formula, symmetry, method, result
ZnAg2Mg, #225, r2SCAN, plasma frequency ωp 8.92 eV; Fermi velocity vF (rms) 14.1 ×10⁵ m/s; ρ0λ product 8.82 ×10⁻¹⁶ Ω m²
Hf2Pt3, I4/mmm, r2SCAN, N(EF) including spin-orbit coupling 0.41 per eV per atom; cohesive energy with SOC 6.66 eV atom⁻¹
Cr4Ti4Si7, #139, r2SCAN, titanium 3d occupation number per atom 3.0; Ti 3d-band center vs. EF (occupied states) -2.04 eV; chromium 3d occupation number per atom 5.3; Cr 3d-band center vs. EF (occupied states) -2.45 eV; silicon 3p occupation number per atom 2.9; Si 3p-band center vs. EF (occupied states) -3.69 eV
Mn2GaAl, P4/mmm, r2SCAN, size of the Ga NMR quadrupolar coupling CQ 9.18 MHz; Ga NQR frequency ν_NQR (highest line) 4.59 MHz; principal component of the electric field gradient at the aluminum site -1.51 ×10²¹ V/m²; EFG asymmetry (Al) 0.00; size of the Al NMR quadrupolar coupling CQ 5.37 MHz; Al NQR frequency ν_NQR (highest line) 1.61 MHz
Hf2TiNi2Pd2As4, Pm, r2SCAN, bulk modulus 144 GPa
Al8Mn4Hf, #139, r2SCAN, 450 nm reflectance 47 %; 550 nm reflectance 47 %; 633 nm reflectance 52 %; 650 nm reflectance 54 %
Li5FeO4, Pbca, r²SCAN+U, minimum iron–oxygen bond distance d_min 1.88 Å; minimum lithium–oxygen bond distance d_min 1.90 Å
Zn2MgCs3F9, #164, r2SCAN, electron density-of-states effective mass 0.50 m_0; effective density of states in the conduction band at 300 K 8.8e+18 per cm³; energy separation between the two lowest conduction bands 2.60 eV; hole effective mass mh* 6.4 m_0; mdh* 18 m_0; effective density of states at the valence band edge at 300 K 1.9e+21 per cm³